DFT results

| Crystal | System | Theory | Remark | Zn 2p BE shift vs. mean Zn BE of the defect-free film [eV] |
|---|---|---|---|---|
| low-density a-InGaZnO<sub>4</sub> (ρ = 4.75 g/cm³) | Zn atom (neighbours O at 1.94, 1.98, 1.99 and 2.44 Å; H at 1.78 Å; nearest metal Ga at 2.92 Å; 1.78 Å from the defect) at an O vacancy holding two H (charge 0; as two H on metals; the missing O was bonded to 2 In and 1 Zn; nearest metals In at 2.1 Å, In at 2.5 Å, Zn at 2.5 Å, Zn at 2.6 Å and Zn at 3.7 Å) | LAK ΔSCF on r2SCAN geometries | not checked against measurements; a learned potential made the glass | 0.46 |